Calculated properties

At the DFT-PBEsol level, a (100)-oriented surface of LaCo₂SiP [#107] (slab thickness = 7.9 Å) shows a work function φ of 3.89 eV. According to DFT-PBEsol, a (10-10)-oriented surface of 3R-AgInO₂ (slab thickness = 5.7 Å) has a work function φ of 5.61 eV. According to DFT (r2SCAN), a (110) slab of BaY₂Ag₃ (thickness ≈ 8 Å, indices referred to the ordered cell) has a work function φ of 2.79 eV. According to hybrid DFT (HSE06), a (010)-oriented surface of Zr₄Co [#72] (slab thickness = 18.9 Å) has a work function φ of 3.53 eV. According to vdW-DF-cx, the (110) surface of Y4Au3Zn [P4/mmm] (12.6 Å film) has a work function φ of 2.85 eV. At the DFT (r2SCAN) level, a (100)-oriented surface of YTe₂ [#129] (slab thickness = 15.3 Å) shows a work function φ of 5.01 eV. According to HISS, a (110)-oriented surface of TaAuAg [#129] (slab thickness = 4.0 Å) has a work function φ of 4.28 eV. According to DFT (r2SCAN), the (10-10) surface of In2Au2Sn [P-3m1] (11.9 Å film) has a work function φ of 4.24 eV. At the DFT (r2SCAN) level, a (10-10)-oriented surface of Ti₆InSb₂ [#189] (slab thickness = 6.3 Å) shows a work function φ of 4.08 eV. According to DFT-PBEsol, the (100) surface of LaPt2Zn4 [P42/mnm] (11.3 Å film) has a work function φ of 4.21 eV. At the r2SCAN+rVV10 level, a (100)-oriented surface of LaPtAuAl₅ [#44] (slab thickness = 8.3 Å) shows a work function φ of 4.31 eV. At the DFT (r2SCAN) level, a (001)-oriented surface of IrGaGe₂ [#63] (slab thickness = 11.7 Å) shows a work function φ of 4.56 eV. At the DFT-PBEsol level, a (101)-oriented surface of Sc₂ZrCo₃ [#123] (slab thickness = 11.8 Å) shows a work function φ of 3.55 eV. At the hybrid DFT (HSE06) level, a (010)-oriented surface of Sc₅AsSe₅ [#12] (slab thickness = 8.1 Å) shows a work function φ of 3.42 eV. According to hybrid DFT (HSE06), a (11-20)-oriented surface of Ti₂GaC [#160] (slab thickness = 6.1 Å) has a work function φ of 2.86 eV. According to r2SCAN+rVV10, a (110)-oriented surface of CrCu₈ [#139] (slab thickness = 10.8 Å) has a work function φ of 4.54 eV. According to hybrid DFT (HSE06), a (110)-oriented surface of Ba₅Zn₄Ga [#123] (slab thickness = 8.5 Å) has a work function φ of 2.51 eV. At the hybrid DFT (HSE06) level, a (100)-oriented surface of BaCu₂P₂ [#129] (slab thickness = 8.5 Å) shows a work function φ of 3.98 eV. According to DFT (r2SCAN), a (11-20)-oriented surface of Mg₄Rh₂SnGe [#187] (slab thickness = 6.6 Å) has a work function φ of 4.12 eV. According to DFT-PBEsol, the (100) surface of Pd7InSb2 [I4/mmm] (4.0 Å film) has a work function φ of 4.77 eV. According to HSEsol, a (100)-oriented surface of Pt₄Si [#129] (slab thickness = 3.9 Å) has a work function φ of 5.34 eV. At the DFT (r2SCAN) level, a (100)-oriented surface of Hf₂NiSi₂ [#127] (slab thickness = 9.2 Å) shows a work function φ of 3.66 eV. According to hybrid DFT (HSE06), a (100)-oriented surface of Ta₂Nb [#139] (slab thickness = 8.2 Å) has a work function φ of 3.58 eV. At the DFT-PBEsol level, the (10-10) surface of MgSc2N [P63/mmc] (13.9 Å film) shows a work function φ of 3.16 eV. At the DFT-PBEsol level, a (110) film of Ca3Mg2Al (about 11 Å thick) shows a work function φ of 3.10 eV. At the DFT (r2SCAN) level, a (10-10)-oriented surface of La₂Pd₆Sn [#164] (slab thickness = 9.9 Å) shows a work function φ of 3.31 eV. According to DFT-PBEsol, a (11-20)-oriented surface of BaRhCu₂ [#166] (slab thickness = 6.4 Å) has a work function φ of 3.40 eV. At the DFT (r2SCAN) level, a (001) slab of Zr₃As₂ (thickness ≈ 10 Å, Ta substituted for the outermost Zr) shows a work function φ of 4.13 eV. According to hybrid DFT (HSE06), a (11-20)-oriented surface of Nb₄AlSiC₂ [#187] (slab thickness = 6.3 Å) has a work function φ of 3.76 eV. According to r2SCAN+D4+SOC, a (100)-oriented surface of MgLaZn₂In [#119] (slab thickness = 8.8 Å) has a work function φ of 3.66 eV. At the vdW-DF3-opt1 level, a (100)-oriented surface of Cu₈Ge [#139] (slab thickness = 15.3 Å) shows a work function φ of 4.62 eV. According to hybrid DFT (HSE06), a (100) film of CaMg2Cu4 (about 13 Å thick (on the ordered crystal's own axes), with Ag for the outermost Cu) has a work function φ of 3.78 eV.